First-principles data

The (100) surface of EuCl2 (Pnma) (ending in Cl over Cl and 2 Eu, from the bulk band edges) was studied in HSE06 hybrid DFT, where its E_vac − E_CBM equals 2.32 eV. Within r2SCAN+rVV10, the neutral V(Ge) defect in hexagonal GeSb2Te4 (No. 166) (germanium chemical potential at its upper limit) is found to have a defect formation energy without geometry optimisation of 0.05 eV and a variation of the total magnetic moment of 0.0 μ_B.